Simulation summary

formula, case, method, remark, C_Q(¹⁷O) [MHz]
amorphous InGaZnO4 with a low mass density of 5.53 g cm⁻³, "O atom (bonded to 1 Ga and 2 Zn; 1.74 Å from the defect) at interstitial H (charge +1; as a hydroxyl; nearest metals Zn at 2.5 Å, In at 2.6 Å, Zn at 2.6 Å, Ga at 2.7 Å and Zn at 2.9 Å)", LAK on r2SCAN geometries, such values missed their lab check; a learned potential made the glass; the structure isn't a minimum in HSE06; includes a lasting rearrangement of the glass, 3.33